crystal & space group & system & functional & remark & result & measured \\
\hline
LiNbO3-type magnesium titanate & - & +0.75% [1-100] uniaxial strain & SevenNet-0 (machine-learned potential) & - & strain energy Es 0.343 meV atom⁻¹; uniaxial stress (tension positive) 1.379 GPa & - \\
ordered Cd0.25Hg0.5Zn0.25Te & I-4 & (001) plane strained biaxially by -1.6% & SOGGA & - & atomic volume 31.9 Å³ per atom & - \\
C10H12Sb2O4 & P-1 & - & r2SCAN+D4 & doubtful: it includes the strain energy of another functional's geometry & E_form -0.20 eV atom⁻¹ & - \\
BaAl2TiO6 & R-3 & - & r2SCAN meta-GGA & - & atomic volume 13.5 Å³ per atom & - \\
CdSn3O4 & I4mm & - & r2SCAN+D3(BJ) & - & atomic volume 16.5 Å³ per atom & - \\
MnAu4 & C2/m & - & MACE-MPA-0 (machine-learned potential) & not the ground state & E_form -0.08 eV atom⁻¹ & - \\
C6H2F4O2 & P2_1/c & - & r2SCAN+D3(BJ) & - & atomic volume 10.4 Å³ per atom & - \\
ordered KTa0.5Nb0.5O3 & P4/mmm & - & DFT (PBEsol) & - & wavenumber of the lowest-lying optical phonon at the Brillouin zone centre (negative if imaginary) -173.7 1/cm; ⟨ε∞⟩ 5.938; long-wavelength index of refraction (isotropic average) 2.437; double refraction (ne − no) -0.005 & KTa0.5Nb0.5O3 (alloy): refractive index 2.275 (film, at 488 nm) \\
TaW3SSe7 & P3m1 & -1.5% [11-20] uniaxial strain & HSE06+D3(BJ) & - & electronic density of states near the Fermi level (within about 0.4 eV) 0.143 states/eV per atom & - \\
C6H4BCl3N2Te & C2/m & - & HSE06+D3(BJ) & - & atomic volume 14.6 Å³ per atom & - \\
ordered PbS0.5Se0.5 & P4/mmm & - & r2SCAN meta-GGA & - & atomic volume 28.1 Å³ per atom & - \\
Co3Ni3GeSi5 & Pmm2 & (001) plane strained biaxially by -1.5% & TASK & - & net magnetization 0.12 μ_B/atom & - \\